Ti2NaO4 [Fd-3m], N_i^{×}, relative to the pure elements, supercell of 28 atoms by PET-OMat-S (machine-learned potential) → defect formation enthalpy ΔHf 2.5 eV
Ag3LiBr4 [I-42m], V_Ag^{×} (site 2 of 2), relative to the pure elements, supercell of 32 atoms by WC (remark: doubtful: it includes the strain energy of another functional's geometry) → defect formation enthalpy ΔHf 0.8 eV
MoW3O8 [Cm], V_W^{×} (site 3 of 3), relative to the pure elements, supercell of 36 atoms by HSE (remark: doubtful: it includes the strain energy of another functional's geometry) → defect formation enthalpy ΔHf 0.3 eV
Rh5GaS8 [I-4m2], neutral Rh vacancy (6-fold site), 28-atom cell, from the pure elements by SevenNet-0 (machine-learned potential) → defect formation enthalpy ΔHf 1.4 eV